First-principles data

| crystal | symmetry | system | functional | remark | ΔH_f (E_F = E_VBM + E_g/2) [eV] | equilibrium charge state for a mid-gap Fermi level [e] |
|---|---|---|---|---|---|---|
| HfZrO4 | P21 | Cr on Zr's site, an ordered alloy, with the pure elements as reservoirs | r2SCAN with HSE06 band edges | not checked against measurements | 5.13 | -1 |